Crystal; System; Functional; Result
α-cristobalite SiO2(101) with 4.9 F per nm²; recoil ejection of F from the surface, kick 50° from the outward normal at a random open azimuth to the F atom, which has 1 F-Si bond to the surface and is outermost, 1.63 nm² cell at 0 K; r2SCAN; "length of its F-Si bond to the surface (before the kick) 1.57 Å; Bader charge of the kicked F (before the kick) -0.83 e; mean Bader charge of the Si bonded to it (before the kick) 3.24 e"
H-capped Si(110) (one H per first-layer Si) functionalized with 7.2 F per nm² by displacement of H; recoil ejection of F from the surface, T = 0 K, cell area A = 1.25 nm², outward recoil ⊥ surface, F bound to 1 surface Si, height −0.03 Å relative to the topmost atom; r2SCAN; "length of its F-Si bond to the surface (before the kick) 1.61 Å; Bader charge of the kicked F (before the kick) -0.84 e"